Computed values

crystal  space group  system  method  result  measured
L13 Pt3Cu  -  -  r2SCAN meta-GGA  lattice constant a 5.445 Å; lattice parameter b 7.734 Å; c-axis length 2.747 Å  -
Ag2HgGeS2Se2  C2  Al substituting for Hg, 1 in 4  r2SCAN meta-GGA  lattice constant a 13.29 Å; lattice parameter b 5.683 Å; c-axis length 5.713 Å; mean distance between the dopant and its 4 nearest neighbours 2.370 Å; relative variation of the volume per atom -0.864 %  -
rhombohedral SnGeBi2Te5  R3m, No. 160  Cu incorporated on the Sn sublattice (CuSn), 1 out of 4  r²SCAN+rVV10  lattice constant a 4.293 Å; c-axis length 54.90 Å; mean distance between the dopant and its 3 nearest neighbours 2.522 Å; relative variation of the volume per atom -1.495 %  -
tetragonal Co2CuSi2  P4/mbm, No. 127  Ga incorporated on the Si sublattice (GaSi), 1 out of 12  r2SCAN meta-GGA  lattice constant a 6.564 Å; c-axis length 2.580 Å; mean distance between the dopant and its 11 nearest neighbours 2.481 Å; relative variation of the volume per atom 0.887 %  -
cubic calcium hexafluorozirconate  -  -  HSE06 hybrid DFT  lattice constant a 8.547 Å; ρ 2.610 g/cc; average nearest-neighbor distance ⟨dNN⟩ 2.041 Å; shortest nearest-neighbor distance 2.010 Å  a = 8.468 Å (ordered ReO3 type, cubic, 298 K)
tetragonal Nb2RhCo2  P4/mbm, No. 127  -  r2SCAN meta-GGA  lattice constant a 6.794 Å; c-axis length 3.002 Å; ρ 9.744 g/cc; average nearest-neighbor distance ⟨dNN⟩ 2.472 Å; shortest nearest-neighbor distance 2.421 Å  -
trigonal Rb2MgFeH6  P-3m1, No. 164  -  HSE06 hybrid DFT  lattice constant a 6.015 Å; c-axis length 4.783 Å; ρ 2.849 g/cc; average nearest-neighbor distance ⟨dNN⟩ 1.929 Å; shortest nearest-neighbor distance 1.651 Å  -
monoclinic Sr2ZnIn2  C2/m, No. 12  -  r2SCAN meta-GGA  lattice constant a 11.89 Å; lattice parameter b 4.809 Å; c-axis length 12.02 Å  -
monoclinic Sn5Ge3Si4  Pm, No. 6  In incorporated on the Sn sublattice (InSn) (site 5 of 5), 1 out of 10  r2SCAN meta-GGA  lattice constant a 7.379 Å; lattice parameter b 4.121 Å; c-axis length 10.41 Å; mean distance between the dopant and its 4 nearest neighbours 2.668 Å; relative variation of the volume per atom -0.416 %  -
Pd3S  Cmcm  Bi substituting for Pd (9-fold site), 1 in 24  r2SCAN meta-GGA  lattice constant a 7.557 Å; lattice parameter b 5.397 Å; c-axis length 6.341 Å; mean distance between the dopant and its 2 nearest neighbours 2.750 Å; relative variation of the volume per atom 2.421 %  -
chalcopyrite zinc germanium phosphide  -  Cd incorporated on the Zn sublattice (CdZn), 1 out of 10  r2SCAN meta-GGA  lattice constant a 5.475 Å; c-axis length 10.75 Å; mean distance between the dopant and its 4 nearest neighbours 2.511 Å; relative variation of the volume per atom 1.254 %  -
rhombohedral Ti2WC2  R3m, No. 160  Hf incorporated on the Ti sublattice (HfTi) (3-fold site), 1 out of 14  r2SCAN meta-GGA  lattice constant a 3.045 Å; c-axis length 21.91 Å; mean distance between the dopant and its 3 nearest neighbours 2.187 Å; relative variation of the volume per atom 1.181 %  -
monoclinic Nb6O  C2/m, No. 12  F incorporated on the O sublattice (FO), 1 out of 4  r2SCAN meta-GGA  lattice constant a 4.896 Å; lattice parameter b 9.711 Å; c-axis length 4.893 Å; mean distance between the dopant and its 6 nearest neighbours 2.265 Å; relative variation of the volume per atom 0.543 %  -
trigonal CsRbHgF6  P3m1, No. 156  -  r2SCAN meta-GGA  lattice constant a 6.185 Å; c-axis length 4.982 Å  -
monoclinic ordered MoSe0.75Te1.25  Pm, No. 6  S incorporated on the Se sublattice (SSe) (site 1 of 3), 1 out of 6  r²SCAN+rVV10  lattice constant a 5.964 Å; lattice parameter b 3.444 Å; c-axis length 13.79 Å; mean distance between the dopant and its 3 nearest neighbours 2.437 Å; relative variation of the volume per atom -0.815 %  -
cubic V6AlSn  Pm-3, No. 200  -  r2SCAN meta-GGA  lattice constant a 4.861 Å  -
orthorhombic Ti3W  Cmcm, No. 63  -  r2SCAN meta-GGA  lattice constant a 6.638 Å; lattice parameter b 8.997 Å; c-axis length 4.427 Å  -
tetragonal V2CoGa  P4/mmm, No. 123  -  r2SCAN meta-GGA  lattice constant a 3.551 Å; c-axis length 3.940 Å  -
TaW3Mo  Fmm2  -  r2SCAN meta-GGA  lattice constant a 3.181 Å; lattice parameter b 4.516 Å; c-axis length 22.56 Å; ρ 16.98 g/cc; average nearest-neighbor distance ⟨dNN⟩ 2.734 Å; mean interatomic distance between molybdenum and its 8 nearest neighbouring atoms 2.744 Å  -
orthorhombic Ba2CaF6  Immm, No. 71  -  r2SCAN meta-GGA  lattice constant a 4.217 Å; lattice parameter b 5.993 Å; c-axis length 12.50 Å  -
Hf4PtPd  P4/mmm  Ti substituting for Hf (next to 9 Hf, 1 Pd and 4 Pt), 6.25% Ti  r2SCAN meta-GGA  lattice constant a 3.276 Å; c-axis length 10.66 Å; mean distance between the dopant and its 14 nearest neighbours 3.089 Å; relative variation of the volume per atom -1.081 %  -
Ba3Ti2MoO9  P-3m1  -  r2SCAN meta-GGA  lattice constant a 5.670 Å; c-axis length 6.950 Å  -
trigonal Hf3TaAl2C2  P3m1, No. 156  -  r2SCAN meta-GGA  lattice constant a 3.205 Å; c-axis length 14.27 Å  -
LiTlSSe  I212121  -  HSE06 hybrid DFT  lattice constant a 5.806 Å; lattice parameter b 5.945 Å; c-axis length 11.75 Å  -